Crystal & Case & Method & Remark & Result \\
\hline
short-circuited Al/PbZr$_{0.5}$Ti$_{0.5}$O$_3$/Al heterostructure (tetragonal P4mm film, all layers (001)-oriented) & 17 cation planes thick, ending in PbO, ordered alloy, fcc Al strained to fit the film, abrupt single-domain model, planes counted from the interface that the polarization points away from & r2SCAN+rVV10 & not checked against measurements; an electrode reconstructed & density of states at the Fermi level in cation plane 13 0.00038 per eV per cation; density of states at the Fermi level in cation plane 14 0.0014 per eV per cation; density of states at the Fermi level in cation plane 15 0.0076 per eV per cation; density of states at the Fermi level in cation plane 16 0.021 per eV per cation; density of states at the Fermi level in cation plane 17 0.18 per eV per cation \\
the fcc Rh(111) / 7 atomic planes of Ta-terminated rock-salt TaN(111) / fcc Rh(111) junction & listed from the bottom up, matched at 4:3:4 surface cells, strained by up to 0.1%, each crystal's close-packed rows turned from the last one's by 30° then 30°, the two leads aligned & r²SCAN & an idealized interface & interlayer spacing (between the TaN and the upper Rh) 2.16 Å; shortest N-Rh distance (between the TaN and the upper Rh) 3.53 Å; shortest Ta-Rh distance (between the TaN and the upper Rh) 2.41 Å \\